DFT results

Formula & System & Functional & Remark & Result \\
\hline
Si(100)-(2×1), with one Cl on each dimer atom & etch step (*Si)2(*SiCl)SiCl + Cl(g) → (*Si)(*SiCl)SiCl2 + *Si• (Cl• breaking the Si-Si back bond; biaxially strained by +2%), 1.23 nm² cell & HSE06-D3(BJ)//r2SCAN+rVV10 & not checked against measurements; without the halogen atom's spin-orbit coupling & adsorption energy before reaction (negative if bound) -0.23 eV; reaction energy (from the separated reactants to the product) -1.51 eV \\
α-cristobalite SiO$_2$(101) with single silanols (one OH per surface Si) at 4.9 per nm² & reaction O-Hf(C5H5)2Me* + H2O → O-Hf(C5H5)2(OH)* + CH4 (co-reactant's ligand exchange; following O-H* + HfCp2Me2 → O-Hf(C5H5)2Me* + CH4; the grafted Hf is bonded to one O of the surface), A = 1.63 nm² per surface cell & ωB97M-V//r2SCAN+rVV10 & not checked against measurements & adsorption energy before reaction (negative if bound) -0.60 eV; reaction energy (from the separated reactants to the separated products) -1.69 eV; reaction energy (from the separated reactants to the adsorbed products, before desorption) -1.91 eV; desorption energy of the gaseous product 0.22 eV \\
H-covered Ge(110) & reaction GeH3SiH3(g) + H* → SiH3* + GeH4(g) (exchange with a surface group; the two bonds swap partners) at a surface Ge atom, A = 1.36 nm² per surface cell & RPBE//r2SCAN+rVV10 & not checked against measurements & adsorption energy before reaction (negative if bound) 0.15 eV; reaction energy (from the separated reactants to the separated products) 0.06 eV; reaction energy (from the separated reactants to the adsorbed products, before desorption) 0.15 eV; desorption energy of the gaseous product -0.09 eV \\
NH$_2$/NH-terminated β-Si$_3$N$_4$(0001) (6.0 NH$_2$ nm⁻², 6.0 NH nm⁻²) & reaction N-H* + HfI4 → N-HfI3* + HI (first ligand exchange), A = 1.50 nm² per surface cell & r2SCAN+rVV10 & not checked against measurements & adsorption energy before reaction (negative if bound) -1.19 eV \\